First-principles data

1. orthorhombic NiSnSb (100) (space group No. 31), d_slab = 10.3 Å: DFT-LDA (remark: doubtful: it includes the strain energy of another functional's geometry) surface energy σ 1.1 J/m^2